Simulation summary

ωB97X-D3(BJ) predicts that the transition state of the gas-phase reaction Ru(C2H5)Cp(CO)2 + Si(OH)(NH2)3 → Ru(OSi(NH2)3)Cp(CO)2 + C2H6 (singlet path; second reactant: a molecular model of a silanol on nitride; surface modeled: silicon nitride) has an imaginary frequency ν‡ (absolute value) of 1122 1/cm, a length of the additional Ru-H bond between the two reactants of 1.86 Å, a Mayer bond order of the additional Ru–H bond between the two reactants of 0.19 and a net Hirshfeld charge on the first reactant moiety of 0.25 e.
ωB97X-D3(BJ) gives the transition state of the gas-phase oxidative addition WCp2 + NH3 → WH(NH2)Cp2 (triplet path) an imaginary frequency ν‡ (absolute value) of 1404 1/cm, a net Hirshfeld charge on the first reactant moiety of -0.01 e and a net spin population on the first reactant fragment of 1.69.
ωB97X-D3(BJ) gives the TS for gas-phase protolytic ligand exchange between TiF4 and (CH3)3CNH2 forming Ti((CH3)3CNH)F3 with release of HF (singlet path) an imaginary frequency ν‡ (absolute value) of 107 1/cm and a net Hirshfeld charge on the first reactant moiety of -0.19 e.
ωB97X-D3(BJ) predicts that the transition state of the gas-phase silylation Si(CH3)3(N(CH3)2) + Si2H6 → CH3N(CH3)Si(CH3)2SiH3 + SiH3CH3 (singlet path) has an imaginary frequency ν‡ (absolute value) of 367 1/cm, a Si···Si separation in the additional bonding interaction between the two reactants of 2.73 Å, an additional inter-reactant Si–Si bond order (Mayer) of 0.30 and a net Hirshfeld charge on the first reactant moiety of 0.26 e.
ωB97X-D3(BJ) gives the saddle point of the gas-phase Si(CH3)3(OCH3) + c-(OSiH2OSiH2OSiH2) → Si(CH3)3(OSiH2OSiH2OSiH2OCH3) reaction (singlet path; second reactant: a molecular model of a siloxane ring of three Si; surface modeled: silica) an imaginary frequency ν‡ (absolute value) of 120 1/cm and a net Hirshfeld charge on the first reactant moiety of 0.13 e.
ωB97X-D3(BJ) predicts that the transition state of the gas-phase reaction Si(CH3)2(N(CH3)2)2 + Si(NH2)4 → Si(CH3)2(N(CH3)2)(NHSi(NH2)3) + HN(CH3)2 (singlet path; second reactant: a molecular model of an amino group; surface modeled: silicon nitride) has an imaginary frequency ν‡ (absolute value) of 214 1/cm and a net Hirshfeld charge on the first reactant moiety of 0.25 e.
ωB97X-D3(BJ) gives the transition state of the gas-phase addition Ta((CH3)3CN)(N(CH3)2)3 + H2 → TaH((CH3)3CNH)(N(CH3)2)3 (singlet path) an imaginary frequency ν‡ (absolute value) of 1506 1/cm, a length of the additional Ta-H bond between the two reactants of 1.94 Å, a Mayer bond order of the additional Ta–H bond between the two reactants of 0.33 and a net Hirshfeld charge on the first reactant moiety of 0.06 e.
ωB97X-D3(BJ) gives the saddle point for the gas-phase Rh(CH2CHCH2)(CO)2 + SiH2Cl2 → RhCl(CO)2 + SiH2ClCH2CHCH2 ligand-exchange reaction (singlet path, step 2 of 2) an imaginary frequency ν‡ (absolute value) of 170 1/cm, a length of the additional Rh-Si bond between the two reactants of 2.53 Å, a Mayer bond order of the additional Rh–Si bond between the two reactants of 0.46 and a net Hirshfeld charge on the first reactant moiety of 0.37 e.
ωB97X-D3(BJ) gives the saddle point for the gas-phase MoO2Cl2 + Zn(C2H5)2 → MoO2(C2H5)Cl + Zn(C2H5)Cl ligand-exchange reaction (singlet path) an imaginary frequency ν‡ (absolute value) of 102 1/cm and a net Hirshfeld charge on the first reactant moiety of -0.02 e.
ωB97X-D3(BJ) gives the transition state of the gas-phase addition MoO2F2 + CH3OH → MoO(CH3O)(OH)F2 (singlet path) an imaginary frequency ν‡ (absolute value) of 1455 1/cm and a net Hirshfeld charge on the first reactant moiety of -0.03 e.
ωB97X-D3(BJ) gives the transition state for the gas-phase abstraction reaction BBr3 + SiCl3 → BBr2 + SiBrCl3 (doublet path) an imaginary frequency ν‡ (absolute value) of 150 1/cm, a length of the additional B-Si bond between the two reactants of 2.59 Å, a Mayer bond order of the additional B–Si bond between the two reactants of 0.30, a net Hirshfeld charge on the first reactant moiety of -0.01 e and a net spin population on the first reactant fragment of 0.78.
ωB97X-D3(BJ) predicts that the transition state of the gas-phase protolysis CoCp2 + HI → CoCpI + CpH (doublet path, step 1 of 2) has an imaginary frequency ν‡ (absolute value) of 886 1/cm, a net Hirshfeld charge on the first reactant moiety of 0.37 e and a net spin population on the first reactant fragment of 0.92.
ωB97X-D3(BJ) gives the transition state for the gas-phase protolysis reaction NbI5 + HCl → NbClI4 + HI (singlet path) an imaginary frequency ν‡ (absolute value) of 639 1/cm and a net Hirshfeld charge on the first reactant moiety of 0.08 e.
ωB97X-D3(BJ) predicts that the saddle point for the gas-phase BCl3 + AlH(CH3)2 → BHCl2 + Al(CH3)2Cl ligand-exchange reaction (singlet path, step 2 of 2) has an imaginary frequency ν‡ (absolute value) of 71 1/cm and a net Hirshfeld charge on the first reactant moiety of -0.13 e.
ωB97X-D3(BJ) gives the transition state for the gas-phase abstraction reaction In(CH3)3 + OH → In(CH2)(CH3)2 + H2O (doublet path) an imaginary frequency ν‡ (absolute value) of 1440 1/cm, a length of the additional In-O bond between the two reactants of 2.21 Å, a Mayer bond order of the additional In–O bond between the two reactants of 0.49, a net Hirshfeld charge on the first reactant moiety of 0.20 e and a net spin population on the first reactant fragment of 0.95.
ωB97X-D3(BJ) predicts that the activated complex in the gas-phase addition reaction between MoO2Br2 and SiH4 that gives MoH(O)(SiH3O)Br2 (singlet path) has an imaginary frequency ν‡ (absolute value) of 369 1/cm, a length of the additional Mo-Si bond between the two reactants of 2.82 Å, a Mayer bond order of the additional Mo–Si bond between the two reactants of 0.27 and a net Hirshfeld charge on the first reactant moiety of -0.07 e.